DFT results

Formula & System & Functional & Remark & Result \\
\hline
amorphous HfO2 with 6.7 OH per nm² & reaction O-H* + HfCl4 → O-HfCl3* + HCl at a full inhibitor layer of ethanol (bound by EtOH + OH* → C2H5O* + H2O; 5.9 per nm²), 1.19 nm² cell, gas at 10 Pa & transition-state theory on HSE06-D3(BJ)//r2SCAN+rVV10 & not checked against measurements; one patch of a glass that a learned potential made; with estimated vibrations & log₁₀ of the net reaction rate per surface site (s⁻¹) at 150 °C, side reactions ignored -10.6; log₁₀ of the net reaction rate per surface site (s⁻¹) at 250 °C, side reactions ignored -8.8; log₁₀ of the net reaction rate per surface site (s⁻¹) at 350 °C, side reactions ignored -7.6 \\
amorphous SiO2 with 4.1 OH per nm² & reaction [CH3O3S]* + Ru(EtCp)2 → EtCp* + [CH3O3S]Ru(EtCp) (Ru(EtCp)2 = bis(ethylcyclopentadienyl)ruthenium) at a full inhibitor layer of methanesulfonic acid (bound by MeSO3H + OH* → CH3SO3* + H2O; 3.4 per nm²), less one molecule per cell,, 1.45 nm² cell, gas at 10 Pa & transition-state theory on ωB97M-V//r2SCAN+rVV10 & not checked against measurements; from a constrained structure, not a true saddle; one patch of a glass that a learned potential made; the constraint may raise the top; the slab has a lower form; with estimated vibrations & log₁₀ of the net reaction rate per surface site (s⁻¹) at 150 °C, side reactions ignored -40.3; log₁₀ of the net reaction rate per surface site (s⁻¹) at 250 °C, side reactions ignored -33.2; log₁₀ of the net reaction rate per surface site (s⁻¹) at 350 °C, side reactions ignored -28.4 \\
clean Cu(111) & reaction [C4H9S]* + Hf(NMe2)4 → NMe2* + [C4H9S]Hf(NMe2)3 (Hf(NMe2)4 = tetrakis(dimethylamido)hafnium) at a full inhibitor layer of butanethiol (bound by BuSH → C4H9S* + ½ H2; 6.1 per nm²), less one molecule per cell,, 10 Pa gas pressure, 1.48 nm² cell & transition-state theory on optB88-vdW//r2SCAN+rVV10 & not checked against measurements; a surface atom is drawn up, over an unknown barrier; an inhibitor lifts off the surface, over an unknown barrier; from a constrained structure, not a true saddle; the final products' energy is unknown; with estimated vibrations & log₁₀ of the net reaction rate per surface site (s⁻¹) at 150 °C, side reactions ignored -30.8; log₁₀ of the net reaction rate per surface site (s⁻¹) at 250 °C, side reactions ignored -25.9; log₁₀ of the net reaction rate per surface site (s⁻¹) at 350 °C, side reactions ignored -22.6 \\
a-Si$_3$N$_4$ with 4.3 NH$_2$/nm² and 4.3 NH/nm² & reaction BuNH2 → C4H10N* + H* (by N-H scission, opening one of the surface's Si-N bonds; BuNH2 = butylamine), 10 Pa gas pressure, 1.16 nm² cell & transition-state theory on optB88-vdW//r2SCAN+rVV10 & r2SCAN+rVV10 missed its lab check on sticking probabilities; its edge-sharing tetrahedra may be unusually reactive; one patch of a glass that a learned potential made; the product can fall back, so it assumes a further step that takes 1 s; the slab has a lower form; with estimated vibrations & log₁₀ of the net reaction rate per surface site (s⁻¹) at 150 °C, side reactions ignored -9.0; log₁₀ of the net reaction rate per surface site (s⁻¹) at 250 °C, side reactions ignored -8.5; log₁₀ of the net reaction rate per surface site (s⁻¹) at 350 °C, side reactions ignored -9.4; log₁₀ of the net reaction rate per surface site (s⁻¹) at 450 °C, side reactions ignored -10.1 \\
clean W(110) & reaction Si2Cl6 → Si(SiCl3)Cl2* + Cl* at a full inhibitor layer of butanethiol (bound by BuSH → C4H9* + S* + ½ H2; 2.7 per nm²), less one molecule per cell,, 10 Pa gas pressure, 1.48 nm² cell & transition-state theory on r2SCAN+rVV10 & not checked against measurements; the product can fall back, so it assumes a further step that takes 1 s; with estimated vibrations & log₁₀ of the net reaction rate per surface site (s⁻¹) at 250 °C, side reactions ignored 4.1; log₁₀ of the net reaction rate per surface site (s⁻¹) at 400 °C, side reactions ignored 2.6; log₁₀ of the net reaction rate per surface site (s⁻¹) at 550 °C, side reactions ignored -0.5 \\
bare (100) face of TiN & reaction [C4H9O3P]H* + RuCp2 → [C4H9O3P]Ru(C5H5)* + CpH (RuCp2 = bis(cyclopentadienyl)ruthenium) at a full inhibitor layer of butylphosphonic acid (bound by BuPO3H2 → PC4H10O3* + ½ H2; 5.6 per nm²), 10 Pa gas pressure, 1.78 nm² cell & transition-state theory on r2SCAN+rVV10 & not checked against measurements; from a constrained structure, not a true saddle; its electronic state is in doubt; the final products' energy is unknown; with estimated vibrations & log₁₀ of the net reaction rate per surface site (s⁻¹) at 150 °C, side reactions ignored -101.7; log₁₀ of the net reaction rate per surface site (s⁻¹) at 250 °C, side reactions ignored -82.2; log₁₀ of the net reaction rate per surface site (s⁻¹) at 350 °C, side reactions ignored -68.9 \\
hydroxylated m-ZrO$_2$(-111) slab carrying 4.5 bridging OH per nm² & reaction hexyne → C6H10* (in which its C bonds to the surface's O; hexyne = 3-hexyne), 10 Pa gas pressure, 1.33 nm² cell & transition-state theory on optB88-vdW//r2SCAN+rVV10 & r2SCAN+rVV10 missed its lab check on sticking probabilities; the product can fall back, so it assumes a further step that takes 1 s; with estimated vibrations & log₁₀ of the net reaction rate per surface site (s⁻¹) at 150 °C, side reactions ignored -11.5; log₁₀ of the net reaction rate per surface site (s⁻¹) at 250 °C, side reactions ignored -12.2; log₁₀ of the net reaction rate per surface site (s⁻¹) at 350 °C, side reactions ignored -12.7; log₁₀ of the net reaction rate per surface site (s⁻¹) at 450 °C, side reactions ignored -13.0 \\
clean Mo(110) & reaction imidazole → N2C3H3* + H* (by N-H scission), 10 Pa gas pressure, 1.12 nm² cell & transition-state theory on optB88-vdW//r2SCAN+rVV10 & r2SCAN+rVV10 missed its lab check on sticking probabilities; with estimated vibrations & log₁₀ of the net reaction rate per surface site (s⁻¹) at 150 °C, side reactions ignored 3.1; log₁₀ of the net reaction rate per surface site (s⁻¹) at 250 °C, side reactions ignored 4.4; log₁₀ of the net reaction rate per surface site (s⁻¹) at 350 °C, side reactions ignored 4.4; log₁₀ of the net reaction rate per surface site (s⁻¹) at 450 °C, side reactions ignored 4.4 \\
amorphous TiO$_2$ with 4.1×10¹⁴ OH/cm² & reaction O-H* + Ru(EtCp)2 → O-Ru(EtCp)* + EtCpH (Ru(EtCp)2 = bis(ethylcyclopentadienyl)ruthenium) at a full inhibitor layer of aniline (bound by aniline + OH* → C6H6N* + H2O; 2.7 per nm²), less one molecule per cell,, 10 Pa gas pressure, 1.46 nm² cell & transition-state theory on rev-vdW-DF2//r2SCAN+rVV10 & not checked against measurements; an unconfirmed saddle; one patch of a glass that a learned potential made; the separated products may be too high; with estimated vibrations & log₁₀ of the net reaction rate per surface site (s⁻¹) at 150 °C, side reactions ignored -10.6; log₁₀ of the net reaction rate per surface site (s⁻¹) at 250 °C, side reactions ignored -8.6; log₁₀ of the net reaction rate per surface site (s⁻¹) at 350 °C, side reactions ignored -7.3 \\
clean Ru(0001) & reaction Ru(EtCp)2 → C14H17Ru* + H* (by C-H scission; Ru(EtCp)2 = bis(ethylcyclopentadienyl)ruthenium) at a full inhibitor layer of hexafluoroacetylacetone (enol) (bound by Hhfac → C5HO2F6* + ½ H2; 2.5 per nm²), less one molecule per cell,, 10 Pa gas pressure, 1.57 nm² cell & transition-state theory on r2SCAN+rVV10 & not checked against measurements; assumes that the H is carried off; with estimated vibrations & log₁₀ of the net reaction rate per surface site (s⁻¹) at 150 °C, side reactions ignored 4.2; log₁₀ of the net reaction rate per surface site (s⁻¹) at 250 °C, side reactions ignored 4.1; log₁₀ of the net reaction rate per surface site (s⁻¹) at 350 °C, side reactions ignored 4.1 \\
Cu$_2$O(100) slab with 5.6 bridge-bonded OH per nm² (native Cu oxide model) & reaction O-H* + Ru(acac)2(CO)2 → O-Ru(acac)(CO)2* + Hacac (Ru(acac)2(CO)2 = bis(acetylacetonato)dicarbonylruthenium), 10 Pa gas pressure, 1.43 nm² cell & transition-state theory on rev-vdW-DF2//r2SCAN+rVV10 & this method missed its lab check on sticking probabilities; a higher saddle may lie on the way; an unconfirmed saddle; from a constrained structure, not a true saddle & log₁₀ of the net reaction rate per surface site (s⁻¹) at 150 °C, side reactions ignored -8.9; log₁₀ of the net reaction rate per surface site (s⁻¹) at 250 °C, side reactions ignored -8.0; log₁₀ of the net reaction rate per surface site (s⁻¹) at 350 °C, side reactions ignored -7.3; log₁₀ of the net reaction rate per surface site (s⁻¹) at 450 °C, side reactions ignored -6.8 \\
OH-terminated wz-CoO(0001), 5.7 bridge-bonded OH per nm², a model for cobalt's native oxide & reaction Ru(EtCp)2 → C14H17Ru* + H* (by C-H scission, and then H2O leaves to the gas; Ru(EtCp)2 = bis(ethylcyclopentadienyl)ruthenium) at a full inhibitor layer of acetylacetone (enol) (bound by Hacac + OH* → C5H7O2* + H2O; 2.8 per nm²), 10 Pa gas pressure, 1.40 nm² cell & transition-state theory on rev-vdW-DF2//r2SCAN+rVV10 & not checked against measurements; from a constrained structure, not a true saddle; other bonds change too; the highest top is that of the by-product's leaving; the true top may be higher; this method nearly closes the oxide's gap; with estimated vibrations & log₁₀ of the net reaction rate per surface site (s⁻¹) at 150 °C, side reactions ignored -28.7; log₁₀ of the net reaction rate per surface site (s⁻¹) at 250 °C, side reactions ignored -23.5; log₁₀ of the net reaction rate per surface site (s⁻¹) at 350 °C, side reactions ignored -19.9 \\
amorphous Ta$_2$O$_5$ with 4.7×10¹⁴ OH/cm² & reaction Ru(dmbd)(CO)3 → Ru(dmbd)(CO)2* + CO (Ru(dmbd)(CO)3 = tricarbonyl(2,3-dimethylbutadiene)ruthenium), 10 Pa gas pressure, 1.27 nm² cell & transition-state theory on HSE06-D3(BJ)//r2SCAN+rVV10 & r2SCAN+rVV10 missed its lab check on sticking probabilities; one patch of a glass that a learned potential made; other bonds change too; the slab has a lower form & log₁₀ of the net reaction rate per surface site (s⁻¹) at 150 °C, side reactions ignored -8.9; log₁₀ of the net reaction rate per surface site (s⁻¹) at 250 °C, side reactions ignored -6.8; log₁₀ of the net reaction rate per surface site (s⁻¹) at 350 °C, side reactions ignored -5.8; log₁₀ of the net reaction rate per surface site (s⁻¹) at 450 °C, side reactions ignored -5.1 \\
amorphous Al$_2$O$_3$ with 7.2×10¹⁴ OH/cm² & reaction OH* + PhPO3H2 → C6H6O3P* + H2O (PhPO3H2 = phenylphosphonic acid), 10 Pa gas pressure, 1.11 nm² cell & transition-state theory on rev-vdW-DF2//r2SCAN+rVV10 & this method missed its lab check on sticking probabilities; includes a surface proton's move; one patch of a glass that a learned potential made; the slab has a lower form; with estimated vibrations & log₁₀ of the net reaction rate per surface site (s⁻¹) at 150 °C, side reactions ignored 3.9; log₁₀ of the net reaction rate per surface site (s⁻¹) at 250 °C, side reactions ignored 4.3; log₁₀ of the net reaction rate per surface site (s⁻¹) at 350 °C, side reactions ignored 4.2; log₁₀ of the net reaction rate per surface site (s⁻¹) at 450 °C, side reactions ignored 4.2 \\